compound & space group & system & functional & remark & result \\
\hline
TaW5Mo3 & P-1 & Nb substituting for Ta, 1 in 4 & PBEsol & - & density of states within about 0.4 eV of the Fermi level 0.458 states/eV per atom \\
SrCoNiP$_2$ & I$\bar{4}$m2, no. 119 & neutral vacancy on the nickel sublattice, supercell size: 25 atoms & PBEsol & - & density of states within about 0.4 eV of the Fermi level 0.767 states/eV per atom; net spin moment of the cell 0.000 μB; largest spin moment on one atom 0.000 μB \\
Ba$_3$RhC$_3$N$_3$ & P6$_3$/m, no. 176 & (0001) surface, 8.6 Å thin film & PET-OMat-S (machine-learned potential) & - & surface energy 0.34 J/m2 \\
GdPdBi & - & (110)-oriented slab, thickness: approx. 12 Å & PBEsol & - & magnetic moment 2.33 μB/atom \\
CaMgIn & I4/mmm, no. 139 & zinc-on-magnesium substitution, substitution level 1/10 & PBEsol & - & density of states within about 0.4 eV of the Fermi level 0.618 states/eV per atom \\
ScWCr$_4$ & F$\bar{4}$3m, no. 216 & neutral scandium-on-chromium antisite, supercell size: 24 atoms & r2SCAN+rVV10 & - & density of states within about 0.4 eV of the Fermi level 0.564 states/eV per atom \\
YSc$_2$Hf$_3$N$_6$ & C2/m, no. 12 & neutral hafnium-on-scandium antisite, supercell size: 36 atoms & PBEsol & doubtful & density of states within about 0.4 eV of the Fermi level 0.211 states/eV per atom \\
Ti$_5$MoSe$_8$ & Pm, no. 6 & intermediate pair & SevenNet-0 (machine-learned potential) & - & interaction energy of the pair (negative for attraction) 0.065 eV \\
α-OsP$_4$ & P2$_1$/c, no. 14 & neutral lithium interstitial, 30-site supercell, μ_P at the P-rich limit & HSE06 & doubtful: it includes the strain energy of another functional's geometry & formation energy 1.43 eV \\
SiSe & Cmc2$_1$, no. 36 & isolated sheet, 2-layer & HISS & - & electron effective mass 0.28 m_e \\
In$_6$GaN$_7$ & Imm2, no. 44 & neutral oxygen interstitial, supercell size: 28 atoms & HSE06 & - & computed widest gap near the Fermi level 0.697 eV; computed gap between filled and empty levels 0.697 eV \\
Co3Cu3S8 & R-3m & Ni substituting for Cu (6-fold site), 1 in 6 & PBEsol & - & density of states within about 0.4 eV of the Fermi level 0.518 states/eV per atom \\
In$_3$AsSb$_2$ & P1, no. 1 & - & HSE06 & - & density of states within about 0.4 eV of the Fermi level 0.320 states/eV per atom \\
Hf$_2$Zr$_3$N$_4$ & P$\bar{3}$m1, no. 164 & neutral vacancy on the zirconium sublattice (3-fold site), relative to the pure elements, supercell of 36 atoms & MACE-MPA-0 (machine-learned potential) & - & formation energy 2.83 eV \\
VO$_2$ & P$\bar{1}$, no. 2 & (100) surface, 13.8 Å thin film & PBEsol & - & surface energy 1.07 J/m2 \\
LaPb & I4$_1$/amd, no. 141 & (001) surface, 22.1 Å thin film & r2SCAN+SOC & - & density of states within about 0.2 eV of the Fermi level 0.538 states/eV per atom \\
ordered Hg$_{0.6}$Zn$_{0.4}$Te & Imm2, no. 44 & (100) surface, 6.7 Å thin film & r²SCAN & - & ionization potential 5.24 eV \\
Hf$_5$ZrCoIn$_2$ & Amm2, no. 38 & - & PBEsol & - & density of states within about 0.4 eV of the Fermi level 1.015 states/eV per atom; energy of mixing from Zr6CoIn2 and Hf6CoIn2 in the P-62m structure 8.691 meV/atom \\
La$_5$AgIn$_4$ & P4/mmm, no. 123 & (110) surface, 10.4 Å thin film & HSE12 & - & work function 2.87 eV \\
Ca$_2$AgZn$_2$P$_3$ & P6$_3$/mmc, no. 194 & - & r²SCAN & - & lattice constant a 4.163 Å; lattice constant c 21.26 Å \\
Ti$_7$AlO$_{12}$ & P1, no. 1 & - & r²SCAN & doubtful: the reference from which the result counts may be unsound & energy of mixing from Al2O3 and Ti2O3 in the Pbcn structure 0.330 meV/atom \\
CaAg$_2$Ga & R$\bar{3}$m, no. 166 & (10$\bar{1}$0) surface, 5.2 Å thin film & HISS & doubtful: it includes the strain energy of another functional's geometry & surface energy 0.71 J/m2 \\
BaTa$_2$O$_6$ & P$\bar{3}$1m, no. 162 & (11$\bar{2}$0) surface, 10.7 Å thin film & PBEsol & - & electron affinity 3.14 eV \\
hexagonal NiS & - & - & LDA & - & density of states within about 0.2 eV of the Fermi level 0.612 states/eV per atom \\
Cs2SnCl2I2 & I4/mmm & - & TM & - & electron effective mass 0.29 m_e \\
Sn3Si3N8 & C2 & neutral Sn vacancy (site 2 of 2), 28-atom cell & PBEsol+SOC & - & net spin moment of the cell 4 μB; largest spin moment on one atom 0.513 μB; largest orbital moment on one atom, in size 0.003 μB \\
La$_2$AsSe & I4$_1$/amd, no. 141 & (001) surface, 9.1 Å thin film & r2SCAN+SOC & - & surface energy 0.62 J/m2 \\
Sc6ZnIn & P4/mmm & neutral Sc vacancy (next to 4 In and 8 Sc), 32-atom cell, from the pure elements & MACE-MPA-0 (machine-learned potential) & - & formation energy 1.62 eV \\
ScHfP$_2$ & I4$_1$/amd, no. 141 & (110) surface, 5.5 Å thin film & LDA & - & work function 3.97 eV \\
MoIr & P4/mmm, no. 123 & (110) surface, 3.9 Å thin film & r²SCAN & - & mean distance to the nearest neighbour 2.568 Å; distance between the film's outermost nuclei 1.737 Å; shortest distance between two atoms 2.555 Å \\
BaLa$_2$Se$_3$ & P$\bar{3}$m1, no. 164 & neutral vacancy on the selenium sublattice (next to 3 Ba and 3 La), supercell size: 24 atoms & SG4 & - & density of states within about 0.4 eV of the Fermi level 0.546 states/eV per atom \\
Ca2NCl & P63/mmc & (11-20) surface, 3.6 Å film & HISS & - & electron affinity 1.38 eV \\